{"formula": "bare Au(111) surface", "case": "ordered monolayer of the alkyne C12H5F17 (R-C≡CH → RCC* + ½ H2, R = 1H,1H,2H,2H-perfluorodecyl), coverage 2.29 molecules nm⁻², 1 per surface cell", "xc": "rev-vdW-DF2", "remark": "this kind of calculation missed its lab check; such changes were mostly too negative; without the herringbone reconstruction", "ΔΦ [eV]": -0.63}
{"formula": "clean tetragonal W2N(001) with the β-Mo2N structure", "case": "ordered monolayer of the phosphonic acid C4H11O3P (R-PO(OH)2 → RPO3H* + ½ H2, R = butyl), coverage 3.64 molecules nm⁻², 2 per surface cell", "xc": "rev-vdW-DF2", "remark": "this kind of calculation missed its lab check; such changes were mostly too negative", "ΔΦ [eV]": -2.04}
{"formula": "adsorbate-free β-phase Ga2O3(010)", "case": "ordered monolayer of the phosphonic acid C6H7O3P (R-PO(OH)2 → RPO3H* + H*, R = phenyl, H* on a surface anion), coverage 2.91 molecules nm⁻², 2 per surface cell", "xc": "optB88-vdW on rev-vdW-DF2 geometries", "remark": "this kind of calculation missed its lab check; such changes were mostly too negative; protons moved, so the layer isn't quite the equation's product; includes a rearrangement of the surface", "vacuum level shift ΔE_vac on coating, excluding band bending [eV]": -1.13}
{"formula": "rutile SnO2, clean (110) surface", "case": "ordered monolayer of the phosphonic acid C2H7O3P (R-PO(OH)2 → RPO3H* + H*, R = ethyl, H* on a surface anion), coverage 3.11 molecules nm⁻², 2 per surface cell", "xc": "BEEF-vdW on rev-vdW-DF2 geometries", "remark": "this kind of calculation missed its lab check; sensitive to the slab's thickness; such changes were mostly too negative; a proton has passed between the heads, so the equation gives their average form", "vacuum level shift ΔE_vac on coating, excluding band bending [eV]": -1.50}